Computed values

When the (01-15) facet of rhombohedral ordered Hg0.5Cd0.5Te (space group R3m) is calculated with r2SCAN+rVV10 (remark: may be polar), the γ_surf is 0.39 J m⁻².